Simulation summary

compound	space group	system	method	result
CrPdAg2	P4/mmm, tetragonal	-	HSE06	mean density of states in a window of roughly ±0.4 eV centred on EF 0.273 states/eV per atom; degree of spin polarisation around EF 37.66 %; Hill shear modulus 40.38 GPa; Young's modulus E in the Hill approximation 107.2 GPa; elastic stiffness constant C11 132.3 GPa; elastic stiffness constant C12 93.57 GPa
vanadium (V)	-	(0001) slab, about 11 Å thick	vdW-DF2	calculated band gap Eg 0.00 eV